We ran DFT-LDA on wurtzite AlN with 50% Sc on the cation sublattice, the Sc atoms occupying only every other basal plane (fully relaxed Al24Sc24N48 supercell) (remark: the same calculation in r2SCAN+rVV10 missed its lab check; functionals disagree widely) and found that its square of the thickness-mode electromechanical coupling factor k_t is 22.6 %.

When AlH(N(CH3)3) adsorbed on Al-terminated θ-CuAl2(001) is calculated with rev-vdW-DF2, the Bader net charge Q_ads is -0.01 e, the ΔΦ upon adsorption (1 adsorbate per 1.46 nm²) is -1.07 eV and the highest unscaled harmonic adsorbate frequency ω_max is 3038 cm⁻¹.

When the polar AbA BcB configuration of parallel bilayer WS2 (under +1% biaxial strain, stacking listed bottom to top, anions in uppercase) is calculated with HSE06 on r2SCAN+rVV10 geometries (remark: not checked against measurements), the E_VBM(Γ) − E_vac (top side) is -5.694 eV, the VBM weight on layer 1 from the bottom is 47 %, the VBM weight on layer 2 from the bottom is 53 %, the CBM energy at the K point referenced to the top-surface vacuum level is -4.057 eV, the layer 1 character of the conduction-band minimum (bottom layer = 1) is 100 % and the layer 2 character of the conduction-band minimum (bottom layer = 1) is 0.00 %.

When the gas-phase dissociation GaCl2(Me-amd) → GaCl(Me-amd) + Cl (Me-amd: N,N'-dimethylacetamidinato) is calculated with PBE0-D3(BJ)//ωB97X-D3(BJ) (remark: not checked against measurements), the BDE(0 K) is 4.46 eV.

When polar orthorhombic (Pca21) ZrO2 with Ge on 6.25% of the cation sites ((111) film at 0% biaxial strain, one quasi-random Zr30Ge2O64 cell) is calculated with DFT-LDA (remark: not checked against measurements), the tr(ε^S)/3 (static, relative) is 25.5, the static dielectric constant normal to the film at fixed strain is 26.5, the direction-averaged optical permittivity is 5.44, the static k value along the long a-axis at fixed strain is 20.5, the static dielectric tensor component ε_22 at constant strain is 27.5 and the ε_33^S (static, polar axis c) is 28.6.

We ran r2SCAN meta-GGA on a F–vacancy defect pair (F_i–V_Si) in diamond cubic Si (total magnetic moment 0 μB for q = +1 and 1 μB for q = 0) (remark: the carrier changes its orbital on the way; such barriers missed their lab check, and real ones can be far lower) and found that its classical activation energy for hole capture at charge 0, from the CC diagram is 0.00 eV.

We ran r2SCAN+rVV10 on the band of the Si-O stretch of OH bonded to Si (mixed with the motion of the slab's own bonds; the higher in wavenumber of 2 such; one mode per cell) on 4H-SiC(0001):OH (1 OH per top Si) (in-plane cell area of 1.0 nm²) (remark: an idealized termination) and found that its mean length of the bonds involved in the stretch is 1.654 Å, its bond-parallel Cartesian force constant k_∥ between the two bonded atoms is 23.5 eV/Å² and its share of the assigned vibration in the band is 69 %.

We ran RPBE//rev-vdW-DF2 on MoO2Br2 on C2H5-precovered Mo(110) (3.6 C2H5/nm²) (in-plane cell area 1.12 nm²) (remark: the same calculation in rev-vdW-DF2 missed its lab check on clean surfaces; the layer rearranges into a higher form than its reference, and a lower one may exist) and found that its E_ad (negative = bound) is -2.05 eV.